[GGA-PBEsol] TiOs2Sn (Fm-3m): lowest zone-center optical phonon frequency (negative if imaginary) = 174.6 1/cm
[SevenNet-0 (machine-learned potential)] CsAgTe (P63/mmc): lowest zone-center optical phonon frequency (negative if imaginary) = 22.45 1/cm
[BEEF-vdW] MgYNO (Pmc21): lowest zone-center optical phonon frequency (negative if imaginary) = 104.6 1/cm
[r2SCAN+D3(BJ)] rhombohedral RbBe2BO3F2 (R32, rhombohedral): lowest zone-center optical phonon frequency (negative if imaginary) = 77.28 1/cm, orientationally averaged electronic relative permittivity εr,∞ = 2.184, directionally averaged long-wavelength refractive index = 1.478, signed birefringence (nε − nω) = -0.072; vs experiment: size of the birefringence = 0.0751 (single crystal, at 546 nm)
[rigid-ion Morse (force field)] Al4GeO8 (C2/m): lowest zone-center optical phonon frequency (negative if imaginary) = 175.7 1/cm
[BEEF-vdW] cubic Sr3InO (Pm-3m, cubic): lowest zone-center optical phonon frequency (negative if imaginary) = 83.64 1/cm
[MACE-MPA-0 (machine-learned potential)] trigonal In3Al3PSb5 (P3m1, trigonal): lowest zone-center optical phonon frequency (negative if imaginary) = 25.87 1/cm
[PET-OMAD-S (machine-learned potential)] tetragonal Mg2Pt4Pd2B (I4/mmm, tetragonal): lowest zone-center optical phonon frequency (negative if imaginary) = 63.23 1/cm
[PET-OMat-S (machine-learned potential)] tetragonal LaHf2In3 (P4/mmm, tetragonal): lowest zone-center optical phonon frequency (negative if imaginary) = 60.15 1/cm
[PET-OMAD-S (machine-learned potential)] orthorhombic PbGe3Si (Imm2, orthorhombic): lowest zone-center optical phonon frequency (negative if imaginary) = 24.21 1/cm
[GGA-PBEsol] rhombohedral RbCO3 (R-3c, rhombohedral), (11-20) in-plane biaxial strain of -3.6%: lowest zone-center optical phonon frequency (negative if imaginary) = 21.61 1/cm
[optPBE-vdW] rhombohedral tantalum(IV) selenide (R-3m, rhombohedral), (0001) in-plane biaxial strain of +3%: lowest zone-center optical phonon frequency (negative if imaginary) = 130.3 1/cm
[rev-vdW-DF2] monoclinic AlBN2 (Cm, monoclinic), (001) in-plane biaxial strain of -1.5%: lowest zone-center optical phonon frequency (negative if imaginary) = 236.9 1/cm, directionally averaged lattice thermal conductivity κL at 300 K = 202.2 W m⁻¹ K⁻¹, direction-averaged lattice contribution to the thermal conductivity at 300 K with every element isotopically pure = 208.7 W m⁻¹ K⁻¹
[MACE-MPA-0 (machine-learned potential)] hexagonal Au5Se (P-62m, hexagonal): lowest zone-center optical phonon frequency (negative if imaginary) = -70.36 1/cm
[rev-vdW-DF2] MoPtAl2 (P4/mmm), -1% biaxial strain in the (001) plane: lowest zone-center optical phonon frequency (negative if imaginary) = 110.2 1/cm
[PET-OMat-S (machine-learned potential)] rhombohedral Hg2Zn3S2Te3 (R3m, rhombohedral): lowest zone-center optical phonon frequency (negative if imaginary) = 17.14 1/cm
[GGA-PBEsol] tetragonal IrIn6 (P4/mmm, tetragonal): lowest zone-center optical phonon frequency (negative if imaginary) = 32.18 1/cm
[r²SCAN] rhombohedral CdMg2Zn2Se5 (R3m, rhombohedral): lowest zone-center optical phonon frequency (negative if imaginary) = 27.25 1/cm
[PET-MAD-S 1.6 (machine-learned potential)] Zr2NTe (P63/mmc): lowest zone-center optical phonon frequency (negative if imaginary) = 84.61 1/cm
[GGA-PBEsol] triclinic Ge3Se4O2 (P1, triclinic), (010) in-plane biaxial strain of -1.2%: lowest zone-center optical phonon frequency (negative if imaginary) = 39.87 1/cm, orientationally averaged electronic relative permittivity εr,∞ = 8.184, directionally averaged long-wavelength refractive index = 2.861
[r²SCAN] rhombohedral AgSiP (R3m, rhombohedral): lowest zone-center optical phonon frequency (negative if imaginary) = 86.13 1/cm
[HSE06] trigonal NaScMnCl6 (P312, trigonal): lowest zone-center optical phonon frequency (negative if imaginary) = 71.76 1/cm
[r²SCAN] CsRbAgSb (P21/m): lowest zone-center optical phonon frequency (negative if imaginary) = 35.07 1/cm, orientationally averaged electronic relative permittivity εr,∞ = 6.078, directionally averaged long-wavelength refractive index = 2.465
[GAM] rhombohedral ordered Cd0.25Hg0.75Te (R3m, rhombohedral): lowest zone-center optical phonon frequency (negative if imaginary) = 18.02 1/cm
[PET-OMAD-S (machine-learned potential)] SrIr2Si2 (I4/mmm): lowest zone-center optical phonon frequency (negative if imaginary) = 130.6 1/cm
[GGA-PBEsol] orthorhombic aluminum orthoniobate (Cmmm, orthorhombic), constrained to the TiNbO4 lattice: lowest zone-center optical phonon frequency (negative if imaginary) = -28.82 1/cm
[GGA-PBEsol] tetragonal TiPt2Ni (P4/mmm, tetragonal), constrained to the ZrPt2Ni lattice: lowest zone-center optical phonon frequency (negative if imaginary) = 63.68 1/cm
[PET-OMat-S (machine-learned potential)] cubic Cu3AsSe4 (P-43m, cubic), at a pressure of 1.5 GPa: lowest zone-center optical phonon frequency (negative if imaginary) = 48.03 1/cm
[r²SCAN] rhombohedral MgCd3S2Se2 (R3m, rhombohedral): lowest zone-center optical phonon frequency (negative if imaginary) = 50.83 1/cm
[r²SCAN] rhombohedral calcium silicofluoride (R-3, rhombohedral): lowest zone-center optical phonon frequency (negative if imaginary) = 92.74 1/cm, orientationally averaged electronic relative permittivity εr,∞ = 1.887, directionally averaged long-wavelength refractive index = 1.373, signed birefringence (nε − nω) = 0.004
[LC-ωPBE] cubic LiNbPtCd (F-43m, cubic): lowest zone-center optical phonon frequency (negative if imaginary) = 188.1 1/cm
[HSE06] trigonal Co2GaGe2 (P-3m1, trigonal): lowest zone-center optical phonon frequency (negative if imaginary) = 131.1 1/cm